When NbC(100)/AlNbO4(110) is calculated with r²SCAN+rVV10 (remark: this method failed a lab check: work of separation), the work of separation is 0.913 J/m². When the SrTl(110)/In2Se3(10-10) interface is calculated with r²SCAN+rVV10 with HSE06 band edges (remark: this method failed a lab check: a barrier's change between two metals on one substrate), the electron barrier is 0.183 eV and the hole barrier is 1.68 eV. We ran r²SCAN+rVV10 on Rh(111)/BaSiO3(001) and found that its shortest distance across is 2.16 Å and its interface dipole is 2.26 eV. When Pt2Te3(0001)/GdAlO3(110) is calculated with r²SCAN+rVV10, the shortest distance across is 3.14 Å and the interface dipole is 0.0714 eV. We ran r²SCAN on Sc2O (space group Fd-3m) and found that its energy of formation is -2.06 eV per atom. When Na(110)/Pt3Ge2(100) is calculated with r²SCAN+rVV10, the work of separation is 1.90 J/m², the shortest distance across is 2.86 Å and the contact potential is -2.07 eV. We ran r²SCAN+rVV10 on Y2MoO6(100)/SrTe(100) and found that its work of separation is 0.913 J/m², its shortest distance across is 2.45 Å and its interface dipole is 0.0795 eV. When cubic LaAlO3(110)/Si(110), lattice match 2 is calculated with r²SCAN+rVV10, the work of separation is 1.89 J/m², the shortest distance across is 1.72 Å and the interface dipole is -2.31 eV. When a vertical BN/GeSe heterostructure of monolayers is calculated with r²SCAN+rVV10 with HSE06 band edges, the electron barrier from the lower sheet into the upper is 2.07 eV. We ran r²SCAN+rVV10 on MgTe2(100)/cubic GaN(100) and found that its work of separation is 2.07 J/m², its shortest distance across is 1.96 Å and its interface dipole is -1.76 eV. We ran r²SCAN+rVV10 on Pd4Se(001)/HfGe2(010) and found that its work of separation is 3.94 J/m², its shortest distance across is 2.46 Å and its contact potential is 0.904 eV. We ran HSE06 with spin–orbit coupling on a Si1−xGex (x = 0.71875)/Si0.71875Ge0.1875Sn0.09375 heterostructure (substrate: Si(110)) and found that its electron barrier from the first layer into the second is -0.274 eV, its hole barrier from the first layer into the second is 0.172 eV, its theoretical first layer's gap is 0.469 eV and its theoretical second layer's gap is 0.366 eV. When Ag(111)/La4Ti3O12(0001) is calculated with r²SCAN+rVV10 (remark: this method failed a lab check: work of separation), the work of separation is 0.768 J/m². When Sn(100) on ZnF2(110) (rutile structure) is calculated with r²SCAN+rVV10, the spacing is 2.28 Å. When Ti2C(110)/K3AuO(110) is calculated with r²SCAN+rVV10 (remark: this method failed a lab check: work of separation), the work of separation is 2.08 J/m². When I4/mmm Ba4Sb2O(001) on I-42m Cu2HgSiTe4(001) is calculated with r²SCAN+rVV10 with HSE06 band edges, the valence offset (film less substrate) is -0.0481 eV and the conduction offset (film less substrate) is 0.214 eV. When Cmcm BaPd(010) on P-4m2 AlInP2(100) [zincblende (110)] is calculated with r²SCAN+rVV10, the shortest distance across is 2.33 Å and the interface dipole is -2.64 eV. When LuIr2(110)/CaCN2(01-12) is calculated with r²SCAN+rVV10, the shortest distance across is 2.08 Å and the interface dipole is 1.65 eV. We ran r²SCAN+rVV10 with HSE06 band edges on Bi(0001) on Nb2O5(111) (B-type pentoxide structure) and found that its electron barrier is 0.556 eV. We ran r²SCAN+rVV10 on Fm-3m NbN(100) on R-3m Bi2Te2Se(0001) (remark: this method failed a lab check: work of separation) and found that its work of separation is 0.692 J/m². We ran r²SCAN+rVV10 with HSE06 band edges on the ZrSi2(001)/SrMg2Bi2(10-11) interface (remark: this method failed a lab check: a barrier's change between two metals on one substrate) and found that its electron barrier is 0.731 eV. When Ga2Si2O7 (space group P21/c) is calculated with r²SCAN, the volume is 10.9 Å³ per atom. We ran HSE06 with spin–orbit coupling on an InAs/Zn0.5Cd0.5Se0.25Te0.75 heterostructure (substrate: InAs(110)) (remark: this method failed a lab check: barrier for electrons) and found that its electron barrier from the first layer into the second is 0.986 eV. We ran r²SCAN+rVV10 with HSE06 band edges on Ni(001) bonded to SrO(001) (rock salt type) and found that its electron barrier is 1.77 eV. When Mo0.5W0.5S2 on ZrSe2 is calculated with r²SCAN+rVV10 with HSE06 band edges, the electron barrier from the lower sheet into the upper is 0.896 eV. When Fm-3m Al(100) on R32 Ni3Se2(10-11), fit 2 is calculated with r²SCAN+rVV10, the work of separation is 1.67 J/m², the shortest distance across is 2.32 Å and the contact potential is -0.289 eV. When the NiGe(001)/GdTaO4(001) interface, lattice match 2 is calculated with r²SCAN+rVV10 with HSE06 band edges (remark: this method failed a lab check: a barrier's change between two metals on one substrate; 4f levels left out), the electron barrier is 0.980 eV and the hole barrier is 4.62 eV. We ran r²SCAN+rVV10 on NbB2(10-11)/GeSb2Te4(0001) and found that its shortest distance across is 2.42 Å and its interface dipole is 0.102 eV. When TiPtGe(110) grown on Cu2O(110) is calculated with r²SCAN+rVV10 with HSE06 band edges, the valence offset (film less substrate) is 1.00 eV and the conduction offset (film less substrate) is 0.553 eV. When Mo(100)/BaHBr(001) is calculated with r²SCAN+rVV10, the shortest distance across is 2.77 Å and the interface dipole is 0.633 eV. When Ti5Si2Sb2 (space group Cmce, orthorhombic) is calculated with r²SCAN+rVV10, the density is 5.74 g/cm³, the energy above competing phases is -18 meV/atom, the cohesive energy is 5.17 eV/atom and the states at Fermi level is 0.62 per eV per atom. We ran r²SCAN+rVV10 with HSE06 band edges on Rb2HgO2(110) grown on SiGe(110), lattice match 2 and found that its valence offset (film less substrate) is -1.93 eV and its conduction offset (film less substrate) is 0.456 eV.